Computed values

formula & symmetry & system & method & remark & boron-11 hyperfine tensor eigenvalue closest to zero [MHz] & boron-11 HFC principal value (second largest in magnitude) [MHz] & boron-11 HFC principal value (largest in magnitude) [MHz] & core spin-polarisation contribution to the ¹¹B Fermi contact term [MHz] \\
\hline
BN & F$\bar{4}$3m, cubic & substitutional Mn on the B site (MnB), charge -1, spin 5/2, about Td symmetry, nucleus: B with 4 N at 1.56 to 1.57 Å, 4.44 Å from the atom with the most spin, mean of 12 alike & HSE06 hybrid DFT & in a test radical the isotropic part was over 25% off the all-electron value & -0.28 & -0.32 & 0.53 & 0.01 \\